Computed values

At the DFT-r2SCAN level, the (100) face of Mg5Pt4Au (P4/mmm, no. 123) (outermost layer 2 Mg (out of 5 Mg), subsurface Pt3Au (out of Pt4Au) and 5 Mg) shows a WF of 3.7 eV. According to DFT-r2SCAN, the (100) face of Mg4ZrAg (P4/mmm, no. 123) (outermost layer Mg2Ag, subsurface Mg2Zr) has a WF of 3.6 eV. According to DFT-r2SCAN, the (210) face of Ru4Al3B2 (P4/mmm, no. 123) (outermost layer Ru, subsurface Al) has a WF of 4.3 eV. According to DFT-r2SCAN, the (111) surface of half-Heusler NbCoSb (F-43m) (ending in Sb over Co) has a WF of 5.0 eV. At the DFT-r2SCAN level, the (101) surface of YCu4Al8 (I4/mmm) (ending in half a plane of Al over Al and Cu2Al2) shows a WF of 4.3 eV. At the DFT-r2SCAN level, the (0001) face of Sr4Mn3Ge3O15 (P63/m, no. 176) (outermost layer MnO2 (out of Mn3O6), subsurface Sr4Ge3O9) shows a WF of 4.7 eV. According to DFT-r2SCAN, the (10-11) surface of LaZrNi2Ge2 (P-3m1) (ending in Ni over Ge) has a WF of 3.6 eV. At the DFT-r2SCAN level, the (100) face of Ti2MoSn (P4/mmm, no. 123) (outermost layer a half-occupied layer of MoSn, subsurface 2 Ti) shows a WF of 4.0 eV. At the DFT-r2SCAN level, the (001) face of LaMnCuGe2 (I-4m2, no. 119) (outermost layer a half-occupied layer of La, subsurface Ge) shows a WF of 2.5 eV. According to DFT-r2SCAN, the (111) face of ScNi (Pm-3m, no. 221) (outermost layer Sc, subsurface Ni) has a WF of 2.7 eV. According to DFT-r2SCAN, the (001) face of Ta4SiC2 (Cmcm, no. 63) (outermost layer a half-occupied layer of TaSi, subsurface Ta) has a WF of 4.2 eV. At the r²SCAN+rVV10 level, the (010) face of Cu2ZnSnTe3Se (Cm, no. 8) (outermost layer a half-occupied layer of CuTe, subsurface ZnSnTeSe) shows a WF of 5.0 eV. At the DFT-r2SCAN level, the (100) face of titanium nitride (outermost layer TiN, subsurface TiN) shows a WF of 2.8 eV. Experiment gives TiN (Fm-3m) a work function of 4.5 eV (approximate value). At the DFT-r2SCAN level, the (100) face of CaCu4Al8 (I4/mmm, no. 139) (outermost layer Al, subsurface Al and 4 Cu) shows a WF of 4.3 eV. At the DFT-r2SCAN level, the (10-10) face of La3Pd2ZnIn3 (P-62m, no. 189) (outermost layer La, subsurface Pd) shows a WF of 2.8 eV. According to DFT-r2SCAN, the (110) surface of GdAl (Cmcm) (ending in half a plane of Gd over half a plane of Gd and Al) has a WF of 3.1 eV.